1. KPb2(CO3)2F (P63/mmc): r2SCAN+rVV10 modulus of rigidity (G) 23.8 GPa, E 63.0 GPa, Poisson's ratio 0.32, mass density 5.94 g/cm^3, bulk modulus under hydrostatic loading 56.2 GPa, universal anisotropy index A^U 0.53; vs experiment: density 5.807 g/cm³ (X-ray density)